First-principles data

Task: estimate the HISS result for Gd₂Co₂Si₃Ge₃ in C2, #5.
Answer: density of states within about 0.4 eV of the Fermi level 0.222 states/eV per atom, spin polarisation near the Fermi level 1.33 %, largest spin moment on one atom 7.081 μB and energy of mixing from GdCoSi3 and GdCoGe3 in the I4mm structure 23.65 meV/atom